an extra Cu atom in amorphous SiOₓ with x = 1.5, charge +1, mean over cells by r2SCAN+rVV10 on r2SCAN geometries (remark: not checked against measurements; the glass is a bond-switching model) => energy barrier to migrate 10 Å from the most stable site 0.81 eV
OCH3⁻(g) → CH3(g) + O⁻(g), parent molecule: methoxy radical by ωB97M-V//ωB97X-D3(BJ) (remark: not checked against measurements) => dissociation energy at 0 K 3.93 eV